Computed values

## Pb₅Sn₂Se₂Te₅ (space group R3m)
SevenNet-l3i5 (machine-learned potential) results
volume: 33 Å³ per atom

## HCl (space group I4mm), at 1.5 GPa
r2SCAN+rVV10 results
enthalpy relative to the Pnma structure: 35.23 meV/atom

## C15b Laves phase MgCu₄Sn, -2.25% uniaxial strain along [001]
SCAN results
density of states within about 0.2 eV of the Fermi level: 0.139 states/eV per atom

## SiGe₃ (space group P4̄m2)
DFT-PBEsol results
remark: without LO-TO splitting
top optical phonon: 392 cm⁻¹

## Hf2TiSe4Te2 (space group C2/m)
DFT (LDA) results
remark: doubtful: it includes the strain energy of another functional's geometry
energy of formation: -1.1 eV per atom

## ZnHfO3 (space group R-3), at 6 GPa
mBJ results
mean electron mass: 2.20 electron masses

## MnTiF₆ (space group P1̄), -3% biaxial strain in the (010) plane, other dimensions held
hybrid DFT (HSE06) results
largest spin moment on one atom: 4.400 μB

## Sn₃SSe₃Te₂ (space group P3m1), P3m1 order with 0% unlike pairs
HSE06+D3(BJ) results
calculated band gap: 0.0 eV

## AgCoRhF₆ (space group P312)
rSCAN results
calculated band gap: 1.6 eV

## TmCsTe₂ (space group R3̄m), on the lattice of TmTlTe2
hybrid DFT (HSE06) results
net moment: 0.5 μB per atom

## LaTi₇O₁₂ (space group Im3̄)
DFT-PBEsol results
net moment: 0.3 μB per atom

## MnNi₃Ga₂ (space group P3̄m1), spins up-up-down
DFT (LDA) results
density of states within about 0.4 eV of the Fermi level: 0.640 states/eV per atom
spin polarisation near the Fermi level: -9.75 %
largest spin moment on one atom: 3.039 μB